Computed values

Se7 Te2 (P1) by PBE+D3 (remark: doubtful: it includes the strain energy of another functional's geometry) => ΔE$_{f}$ -0.05 eV/atom
InGaAl2Sb4 (P-42m) by DFT-PBE (remark: doubtful: the gap is so narrow that the bands may be inverted) => directional harmonic mean hole mass ⟨1/m$_{h}$*⟩⁻¹ 0.056 m_e
cubic boron nitride by vdW-DF-cx => E − E(P63/mmc) -121.6 meV atom⁻¹
Mg1 Se2 Zn1 (P3m1), +1.6% equibiaxial strain in (0001), other strain components zero by PBE0@PBE => computed energy band gap 3.23 eV
tellurium dichloride (TeCl$_{2}$) (P4$_{2}$/mnm) by r2SCAN+D3(BJ) (remark: doubtful) => a-axis lattice constant 7.933 Å
Cr1 N2 Nb1 (P4/mmm), uniaxial [001] strain of +0.8% by DFT-PBEsol => average volume per atom 9.7 A^3/atom
AuAgCd2Pb2 (F222) by SevenNet-l3i5 (machine-learned potential) (remark: doubtful: it relaxed to a cell whose proportions differ from the given one's by over 8%) => polycrystalline shear modulus in the Voigt-Reuss-Hill approximation 7.56 GPa, aggregate Young's modulus Y (VRH) 21.52 GPa
Al1 Ga1 In1 Sb3 (Imm2), under biaxial strain of -2% in the (100) plane by DFT-PBEsol => maximum first-shell Al–neighbour separation r$_{max}$ 2.669 Å, strain perpendicular to the (100) plane 1.428 %
Co1 Ni1 Te2 (P-3m1), under 10 GPa by DFT-PBE => computed energy band gap 0.00 eV
CrTaSe4, sheet, +1.6% uniaxial strain along a shortest lattice vector by DFT-PBEsol => net magnetic moment μ 0.43 μB per atom
β-germanium nitride, under biaxial strain of +2.4% in the (0001) plane by MS2 => energy relative to the unstrained structure 17.13 meV atom⁻¹, mean in-plane normal stress in the tension-positive convention 9.241 GPa
Ag3 Al7 Co4 (P3m1) by SevenNet-l3i5 (machine-learned potential) => lowest zone-center optical phonon frequency (negative if imaginary) 24.78 cm^-1